Computed values

r2SCAN run on Cu in Fm-3m, free-standing 0.72 nm thick (100) film, 4 atomic layers, with 7.8 O atoms/nm² adsorbed in an ordered layer on the top face (remark: not checked against measurements) finished: [E(slab + n O) − E(slab) − (n/2) E(O2)]/n without ZPE = -2.10 eV
RPBE on rescaled r2SCAN geometries run on MoSi2 in I4/mmm, free-standing 0.59 nm thick (101) film, 6 atomic layers, both faces Si-terminated and cut 0.99 Å above the next Mo layer, with 7.4 O atoms/nm² adsorbed in an ordered layer on the top face (remark: not checked against measurements) finished: [E(slab + n O) − E(slab) − (n/2) E(O2)]/n without ZPE = -2.88 eV